Computed values

With r2SCAN ΔSCF on r2SCAN+rVV10 geometries, we obtain for a surface Al atom (bonded to 3 N, and to I of the adsorbate; level with the adsorbate-free surface's top heavy atom) beside intact adsorbed SiH2I2 on bare AlN(10-10) (coverage 1.08 per nm²) (remark: its lab check passed, but had no case like this; at best metastable, as a reacted form is lower) an Al 2p3/2 binding energy shift relative to the substrate peak of 0.43 eV, an Al 2p3/2 initial-state shift vs. the substrate line of 0.46 eV and an Al 2p3/2 final-state shift vs. the substrate line of -0.03 eV.
With PBEsol ΔSCF on r2SCAN+rVV10 geometries, we obtain for an Al atom (in CH3AlCl2; bonded to C and 2 Cl, and to 2 Si and 2 Ti of the surface) of reacted AlMeCl2 (inserted into a surface bond) on clean (001) face of TiSi2 in the C54 structure (coverage 0.64 per nm²) (remark: not checked against measurements; the thin slab distorts; the surface is metastable, as it has a lower form; other products may be lower) a core-level Al 2p3/2 binding-energy shift (relative to Al bonded to C and 2 Cl in gaseous AlMeCl2, after adding the adsorbate-free surface's work function) of -3.51 eV.
Calculations on an Al atom (bonded to 3 N, and to O of the surface) of intact adsorbed Al(NMe2)3 on (0001)-oriented α-Al2O3 with its surface hydroxylated to 15.3 bridging OH per nm² (coverage 0.73 per nm²) with HSE06 ΔSCF on r2SCAN+rVV10 geometries (remark: not checked against measurements) yield a core-level Al 2p3/2 binding-energy shift (relative to Al bonded to 3 N in gaseous Al(NMe2)3) of -1.35 eV.
With r2SCAN ΔSCF on r2SCAN+rVV10 geometries, we obtain for an Al atom (bonded to 2 C and Cl, and to N of the surface) of intact adsorbed AlMe2Cl on adsorbate-free cubic-phase TaN(100) with structural distortion (coverage 0.65 per nm²) (remark: not checked against measurements; the thin slab distorts; the surface is metastable, as it has a lower form; the slab is probably too thin, so it may be 0.4 eV off) a vacuum-referenced Al 2p3/2 BE shift (adsorbate-free substrate's work function added) from the vapor-phase Me2AlCl value for Al with bonds to 2 C and Cl of -2.94 eV, an initial-state part of the Al 2p3/2 shift (relative to Al bonded to 2 C and Cl in gaseous AlMe2Cl, after adding the adsorbate-free surface's work function) of -0.59 eV and a final-state (screening) part of the Al 2p3/2 shift (relative to Al bonded to 2 C and Cl in gaseous AlMe2Cl, after adding the adsorbate-free surface's work function) of -2.35 eV.
With RPBE ΔSCF on r2SCAN+rVV10 geometries, we obtain for an Al atom (in C3H11AlN; bonded to 2 H and N, and to 3 Mo of the surface) of reacted AlH3(NMe3) (split into C3H11AlN (on Mo) and H (on Mo)) on pristine molybdenum (110) substrate (coverage 0.89 per nm²) (remark: not checked against measurements; other products may be lower) a core-level Al 2p3/2 binding-energy shift (relative to Al bonded to 3 H and N in gaseous AlH3(NMe3), after adding the adsorbate-free surface's work function) of -1.01 eV.
Calculations on an Al atom (in AlCl; bonded to Cl, and to 3 O of the surface) of the adsorbed product of the step O-H* + O-AlMeCl* → (O)2AlCl* + CH4 (earlier: AlMe2Cl monomer binds at O-H and loses Me as CH4) on (0001) face of hexagonal-phase La2O3 after hydroxylation, with OH at an areal density of 10.0 nm⁻² (coverage 0.83 per nm²) with HSE06 ΔSCF on r2SCAN+rVV10 geometries (remark: not checked against measurements; one of several forms of this termination; the surface is metastable, as it has a lower form; the product may have lower forms; a little less sure, as it converged slowly) yield an Al 2p3/2 BE shift from the vapor-phase Me2AlCl value for Al with bonds to 2 C and Cl of -3.82 eV.
With r2SCAN ΔSCF on r2SCAN+rVV10 geometries, we obtain for an Al atom (bonded to 3 C, and to O of the surface) of intact adsorbed Al(tBu)3 on α-cristobalite SiO2(101) with 4.9 single silanols per nm² (coverage 0.61 per nm²) (remark: not checked against measurements) a core-level Al 2p3/2 binding-energy shift (relative to Al bonded to 3 C in gaseous Al(tBu)3) of -1.07 eV, an initial-state part of the Al 2p3/2 shift (relative to Al bonded to 3 C in gaseous Al(tBu)3) of -0.47 eV and a final-state (screening) part of the Al 2p3/2 shift (relative to Al bonded to 3 C in gaseous Al(tBu)3) of -0.60 eV.
With PBEsol ΔSCF on r2SCAN+rVV10 geometries, we obtain for an Al atom (bonded to 3 N, and to O of the surface) of intact adsorbed Al(NMe2)3 on amorphous HfO2 with 6.7 OH per nm² (coverage 0.84 per nm²) (remark: not checked against measurements; one small patch, and a learned potential made the glass; at best metastable, as a reacted form is lower) a core-level Al 2p3/2 binding-energy shift (relative to Al bonded to 3 N in gaseous Al(NMe2)3) of -0.64 eV.
With HSE06 ΔSCF on r2SCAN+rVV10 geometries, we obtain for an Al atom (in AlCl; bonded to Cl, and to 3 O of the surface) of the adsorbed product of the step O-H* + O-AlMeCl* → (O)2AlCl* + CH4 (earlier: AlMe2Cl monomer binds at O-H and loses Me as CH4) on amorphous Ta2O5 with a surface OH density of 4.7 nm⁻² (coverage 0.79 per nm²) (remark: not checked against measurements; one small patch, and a learned potential made the glass; the surface is metastable, as it has a lower form; the product may have lower forms) an Al 2p3/2 BE shift from the vapor-phase Me2AlCl value for Al with bonds to 2 C and Cl of -1.17 eV.
Calculations on an Al atom (in AlCl2; bonded to 2 Cl, and to 3 O of the surface) of the adsorbed product of the step O-H* + AlCl3 → O-AlCl2* + HCl on (010) β-Ga2O3 hydroxylated to 5.8 bridging and 5.8 terminal OH/nm² (coverage 0.73 per nm²) with r2SCAN ΔSCF on r2SCAN+rVV10 geometries (remark: not checked against measurements; the product may have lower forms) yield a ΔBE(Al 2p3/2) vs. gas-phase AlCl3 (reference Al bonded to 3 Cl) of -2.80 eV, an initial-state Al 2p3/2 chemical shift referenced to Al bonded to 3 Cl atoms in the free AlCl3 molecule of -1.71 eV and a final-state effect on the Al 2p3/2 core-electron binding energy shift from Al bonded to 3 Cl in gaseous AlCl3 of -1.09 eV.
Calculations on an Al atom (in CH3Al; bonded to C, and to 3 O of the surface) of reacted AlMe3 (split into CH3Al (on O), CH3 (on O) and CH3CuO (with CuO from the slab, with no bond to the surface)) on bare (111) face of Cu2O (coverage 0.81 per nm²) with r2SCAN ΔSCF on r2SCAN+rVV10 geometries (remark: not checked against measurements; another termination may be more stable; the surface is metastable, as it has a lower form; includes a rearrangement of the slab; other products may be lower) yield an Al 2p3/2 binding energy shift relative to Al bonded to 3 C in gas-phase trimethylaluminum of -0.87 eV, an initial-state effect on the Al 2p3/2 CLBE shift, referenced to Al bonded to 3 C in AlMe3 vapor of 0.79 eV and a final-state (screening) contribution to the Al 2p3/2 core-level shift relative to Al bonded to 3 C in gaseous AlMe3 of -1.66 eV.
Calculations on an Al atom (bonded to N, and to 3 Rh of the surface) of intact adsorbed AlH3(NMe3) on pristine rhodium (111) substrate (coverage 1.01 per nm²) with RPBE ΔSCF on r2SCAN+rVV10 geometries (remark: not checked against measurements; partly dissociated, with a bond stretched by over 18%) yield a core-level Al 2p3/2 binding-energy shift (relative to Al bonded to 3 H and N in gaseous AlH3(NMe3), after adding the adsorbate-free surface's work function) of -0.13 eV.
With RPBE ΔSCF on r2SCAN+rVV10 geometries, we obtain for an Al atom (in C2H6Al; bonded to 2 C, and to 3 Co of the surface) of the adsorbed product of the step AlHMe2 → AlMe2* + H* on bare Co(0001) (coverage 1.19 per nm²) (remark: not checked against measurements; the product may have lower forms) a core-level Al 2p3/2 binding-energy shift (relative to Al bonded to H and 2 C in gaseous AlHMe2, after adding the adsorbate-free surface's work function) of -2.63 eV.
With RPBE ΔSCF on r2SCAN+rVV10 geometries, we obtain for an Al atom (bonded to O and 2 C, and to N of the surface) of intact adsorbed AlMe2(OiPr) on TiN(111), with a full layer of NH in the places of the next N (coverage 1.08 per nm²) (remark: not checked against measurements; an idealized termination; the hole is probably overscreened in this small cell) a core-level Al 2p3/2 binding-energy shift (relative to Al bonded to O and 2 C in gaseous AlMe2(OiPr), after adding the adsorbate-free surface's work function) of -3.89 eV.
With PBEsol ΔSCF on r2SCAN+rVV10 geometries, we obtain for an Al atom (in C4H10AlO; bonded to O and C, and to 2 N and Ga of the surface) of reacted AlMe2(OiPr) (split into C4H10AlO (on Ga and N) and CH3 (on Ga)) on bare (10-10) face of GaN (coverage 1.01 per nm²) (remark: not checked against measurements; other products may be lower) an E_B(Al 2p3/2) − E_B(Al 2p3/2 of gaseous AlMe2(OiPr), site bonded to O and 2 C) of -0.57 eV.
Calculations on an Al atom (bonded to C and 2 Cl) of gaseous dichloro(methyl)aluminium (AlMeCl2) (isolated molecule) with all-electron r2SCAN ΔSCF on r2SCAN+rVV10 geometries (remark: its lab check passed, but lacked some of these elements) yield a ΔBE(Al 2p3/2) vs. gas-phase AlCl3 (reference Al bonded to 3 Cl) of -1.07 eV.
Calculations on a surface Al atom (bonded to 6 Ru and 3 Al, and to Ru of the adsorbate; 0.2 Å below the adsorbate-free surface's top heavy atom; one of 2 alike) beside intact adsorbed (benzene)(1,3-cyclohexadiene)ruthenium on bare (110) face of RuAl (coverage 1.00 per nm²) with r2SCAN ΔSCF on r2SCAN+rVV10 geometries (remark: its lab check passed, but had no case like this; partly dissociated, with a bond stretched by over 18%; at best metastable, as a reacted form is lower) yield an Al 2p3/2 binding energy shift relative to the substrate peak of -0.12 eV, an Al 2p3/2 initial-state shift vs. the substrate line of 0.06 eV and an Al 2p3/2 final-state shift vs. the substrate line of -0.18 eV.